formula; symmetry; functional; remark; Sc2SnO2–Sc2GeO2 mixing energy (I4/mmm endmembers as reference) [meV per atom]
Sc4SnGeO4; Cmmm; HSE06 hybrid DFT; doubtful: it includes the strain energy of another functional's geometry; 2.147